Computed values

At the HSE06 hybrid DFT level, an O vacancy with added NH near the interface of amorphous HfO2 on amorphous In2O3 (0.0 Å into the amorphous HfO2 from interface 1) (remark: one site in one model; the glass itself may hold the carrier; the passivant doesn't stay bonded at the defect; the defect moves or rebonds away from this site; includes a wider rearrangement of the stack; this method missed its lab check) shows a thermodynamic charge-state transition energy (+3/0) measured from the valence band top of amorphous In2O3 of 1.66 eV.